First-principles data

Ir interstitial in a-MgSiO3, net charge 0, mean of per-cell minimum-energy sites
functional: DFT (r2SCAN)
remark: a learned potential made the glass
Bader charge of Ir: -0.29 e
net spin moment: 1 μB